Calculated properties

Compound & System & Theory & Remark & Result \\
\hline
gaseous GaMe3(CO)⁺ & doublet, cation of: carbonyltrimethylgallium & ωB97X-D3(BJ) & - & ZPVE 3.072 eV \\
gaseous LiH & name: lithium hydride & ωB97X-D3(BJ) & - & ZPVE 0.089 eV; harmonic vibrational frequency 1431 cm⁻¹ \\
gaseous SeMe(SiH3) & name: methyl(silyl)selenium & ωB97X-D3(BJ) & - & ZPVE 1.730 eV \\
gaseous AlMe2(Me-amd)⁻ & doublet, anion of: (N,N'-dimethylacetamidinato)dimethylaluminium & ωB97X-D3(BJ) & the ion is at best metastable & ZPVE 5.421 eV \\